Calculated properties

Task: estimate the PBEsol result for orthorhombic FPbSbSn in Amm2.
Answer: near-Fermi-level density of states (DOS, window half-width ≈ 0.2 eV) 0.417 states/eV per atom and average vF 6.128 10⁵ m/s

Task: estimate the PBE+U result for monoclinic HgNiO7P2 in C2/c.
Answer: maximum atom-resolved spin moment 1.820 μB

Task: estimate the PBEsol result for monoclinic AlB3N4 in Pm (shear strain of +5.4% between the [100] and [010] directions).
Answer: mean nearest-neighbor separation 1.536 Å, min. Al–1NN distance 1.820 Å and longest Al bond length in the first coordination shell 1.946 Å

Q: What does r2SCAN give for monoclinic Al2CoPt in P2/m (shear strain of +2.25% between the [100] and [010] directions)?
A: The near-Fermi-level density of states (DOS, window half-width ≈ 0.4 eV) is 0.386 states/eV per atom.

Task: estimate the SevenNet-0 (machine-learned potential) result for NaCrTe2 in R-3m.
Answer: polycrystalline shear modulus in the Voigt-Reuss-Hill approximation 16.26 GPa, VRH-averaged elastic modulus E 41.99 GPa, elastic stiffness c11 56.86 GPa, elastic stiffness c12 19.78 GPa, elastic stiffness c13 23.33 GPa and elastic stiffness c33 55.04 GPa

Task: estimate the PBE+D3(BJ) result for trigonal Al2O6SnZn in P-3m1.
Answer: formation energy from the elements -2.16 eV/atom

Q: What does PBE give for HfTiN2 in Pmmn?
A: The formation energy from the elements is -1.59 eV/atom.

Task: estimate the PBE result for anatase HfO2 in I41/amd.
Answer: formation energy from the elements -3.62 eV/atom
Measurements on HfO2 (phase not stated) find a formation enthalpy of -271 kcal/mol (298 K).

Task: estimate the PBEsol result for tetragonal I2Li4Se2Sr in P4/mmm (+1% [110] uniaxial strain).
Answer: a 4.703 Å, unit-cell parameter c 11.21 Å, density ρ 3.532 g/cm³, mean nearest-neighbor separation 2.681 Å, min. Se–1NN distance 2.476 Å and longest Se bond length in the first coordination shell 2.476 Å

Q: What does PBEsol give for monoclinic C4Ta3V in P21/m (biaxial ε∥ = -1%, (001) plane)?
A: The longest C bond length in the first coordination shell is 2.233 Å and the strain component in the direction normal to (001) is 0.705 %.

Q: What does LDA give for Ge11C in P3m1?
A: The near-Fermi-level density of states (DOS, window half-width ≈ 0.4 eV) is 0.090 states/eV per atom.

Task: estimate the PBEsol result for BaBeTe2 in P3m1.
Answer: volume per atom 35.1 A^3/atom